compound  symmetry  system  functional  remark  result
amorphous In-Ga-Zn oxide (In:Ga:Zn = 5:1:3)  -  H atom (neighbours In at 1.84 Å (which has 4 O), In at 1.98 Å (5 O); nearest O at 2.58 and 2.65 Å) at an O vacancy holding one H (charge +1; as H on metal; the missing O was bonded to 2 In, 1 Ga and 1 Zn; nearest metals In at 2.0 Å, In at 2.2 Å, Zn at 2.5 Å, Ga at 2.8 Å and Zn at 3.6 Å)  r2SCAN  such values missed their lab check, which had only other elements; a learned potential made the glass; the structure isn't a minimum in HSE06  C_Q (e²qQ/h) of ²H 0.066 MHz; quadrupole asymmetry parameter η 0.07
hexagonal La$_{2}$O$_{3}$  P$\bar{3}$m1, #164  gallium-vacancy pair (Ga$_{\mathrm{La}}$–v$_{\mathrm{La}}$), in the lowest form on its migration path  r2SCAN  a rival form or path lies close; an unsure charge correction; not checked against measurements  relaxation volume in charge state -3 with the Fermi level at the valence band maximum -1.8 Å3; relaxation volume (charge state -3, electron reservoir at the CBM) -2.7 Å3
cassiterite (SnO$_{2}$)  -  aluminum-tantalum pair (Al$_{\mathrm{Sn}}$–Ta$_{\mathrm{Sn}}$), charge 0, atom: Ta with 6 O at 1.95 to 2.07 Å, part of the defect  r2SCAN  -  QTAIM atomic charge of Ta in the ground state 2.97 e
Si(001)-(2×1) slab with the remaining surface sites passivated by hydrogen  -  band of the Ge-C stretch of CH3 bonded to Ge (mixed with the motion of the slab's own bonds; one mode per cell) at the reacting site after the step SiH3CH3(g) → SiH3* + CH3* (at the two atoms of one dimer (bare Ge and bare Ge)), 2.4 nm² cell  PBEsol  not checked against measurements; the product may have lower forms  infrared band strength per cell for out-of-plane polarisation 2.1 km/mol
wurtzite GaN  P63mc  Fe on Ga's site next to interstitial N, charge -1, Cs symmetry, local vibrational mode: the 2nd highest of 3  HSE06 at r²SCAN's lattice  may lie within the host's longitudinal optical band  wave number within the harmonic approximation 773 cm-1
bare α-MoO3(010)  -  ligand transfer O* + SiF4 → O-SiF3* + F*, which hands F to a top Mo atom (originally bonded to 6 O), 1.29 nm² cell  rev-vdW-DF2//r²SCAN+rVV10  not checked against measurements; the slab may be too thin  adsorption energy before reaction (negative if bound) -0.18 eV; ΔE$_{rxn}$ (separated reactants → product) 0.68 eV
Co (0001), bare  -  bis(cyclopentadienyl)cobalt adsorbed on a full inhibitor layer of acetylacetone (enol) (bound by Hacac → C5H7O2* + ½ H2; 2.7 per nm²), 1.47 nm² cell  r²SCAN+rVV10  -  shortest H···H distance between the molecule and an inhibitor 2.27 angstrom; vertical distance of the precursor's Co above the undisturbed layer's highest heavy atom 3.2 angstrom; total Bader charge of the adsorbed molecule 0.11 e
the aqueous oxidation of the Si-Si bond of SiH(SiH3)2-SiH3 (a cluster model of silicon) by H2SO5  -  3 further explicit waters, etchant at 1 mol/L, its parts already together, one-step oxidation  ωB97M-V/C-PCM//B3LYP-D4  this method missed its lab check  Gibbs free energy of the reactant complex relative to the separated reactants at 25 °C 38.3 kJ mol⁻¹; Gibbs energy ΔG of the post-reactive complex relative to the reactants at infinite separation (25 °C) -456.1 kJ mol⁻¹